PBEsol run on AlPd2Mn (I4/mmm) finished: orbital moment of the most magnetic element = 0.026 μB
LDA run on InMn2W (P4/mmm) finished: orbital moment of the most magnetic element = 0.026 μB
PBEsol run on MoMnFeZn (F-43m), -1.5% biaxial strain in the (001) plane finished: orbital moment of the most magnetic element = 0.021 μB, elastic strain energy = 4.391 meV/atom, direction-averaged in-plane stress σip (positive for tension) = -3.732 GPa
r2SCAN+rVV10 run on Fe2Sb3 (R-3c), +1.5% biaxial strain in the (0001) plane (remark: doubtful) finished: orbital moment of the most magnetic element = 0.097 μB, elastic strain energy = 2.690 meV/atom, direction-averaged in-plane stress σip (positive for tension) = 1.372 GPa
r2SCAN run on CoMnGe (P63/mmc) (remark: doubtful) finished: orbital moment of the most magnetic element = 0.010 μB
PBEsol run on Co3Cu (P-6m2) finished: orbital moment of the most magnetic element = 0.071 μB
PBEsol run on MnFeCoNi (I-4m2), at 3 GPa finished: orbital moment of the most magnetic element = 0.043 μB
LDA run on Al4Fe3Mn (P4/mmm) finished: orbital moment of the most magnetic element = 0.049 μB, polycrystalline Poisson's ratio ν (Hill average) = 0.255, longitudinal sound velocity vl (polycrystalline) = 7.575 km s⁻¹, S-wave velocity of the polycrystalline material = 4.344 km s⁻¹, θD^el = 638.7 K
r2SCAN run on Fe3Al (Fm-3m), -3.6% uniaxial strain along [111], other dimensions held (remark: doubtful) finished: orbital moment of the most magnetic element = 0.054 μB, elastic strain energy = 12.90 meV/atom, axial stress under uniaxial loading (tensile positive) = -11.26 GPa
LDA run on CoRhMnGe (F-43m), +1% uniaxial strain along [111] finished: orbital moment of the most magnetic element = 0.019 μB, elastic strain energy = 1.035 meV/atom, axial stress under uniaxial loading (tensile positive) = 2.719 GPa
LDA run on BiNiPd6 (P4/mmm) finished: orbital moment of the most magnetic element = 0.068 μB, polycrystalline Poisson's ratio ν (Hill average) = 0.394, longitudinal sound velocity vl (polycrystalline) = 4.406 km s⁻¹, S-wave velocity of the polycrystalline material = 1.842 km s⁻¹, θD^el = 252.8 K
rVV10 run on Al2Ir2FeMnZr2 (P-4m2) finished: orbital moment of the most magnetic element = 0.067 μB, polycrystalline Poisson's ratio ν (Hill average) = 0.310, longitudinal sound velocity vl (polycrystalline) = 5.410 km s⁻¹, S-wave velocity of the polycrystalline material = 2.838 km s⁻¹, θD^el = 380.1 K